First-principles data

Q: What does DFT (r2SCAN) give for cleavage along a (100) plane doped with V at Ti sites in NTi in Fm-3m, cubic (areal density of V 2.79 per nm² (1 every 4 planar primitive cells), neutral cell, cut across a 2.12 Å interlayer gap, mixed Ti/N termination on each face) (remark: not checked against measurements)?
A: The change in unrelaxed cleavage energy per V atom with respect to the pristine crystal is 0.06 eV, the theoretical cohesive strength for rigid-block separation is 32.4 GPa and the change in peak cohesive stress (σ_max − σ_max,pure)/σ_max,pure is 1.1 %.